Task: estimate the r2SCAN meta-GGA result for NaZnP (P4/nmm).
Answer: mh* along the heaviest direction 2.74 m_e, VB1–VB2 splitting at the VBM 0.00 eV, smallest splitting between the lowest and next conduction bands near the conduction band minimum 0.47 eV, minimum VB1–VB2 splitting over states near the VBM 0.00 eV and heavier-carrier mean m* 0.45 m_e

Task: estimate the DFT-LDA result for Be7NbO9F (P2).
Answer: calculated Eg 1.87 eV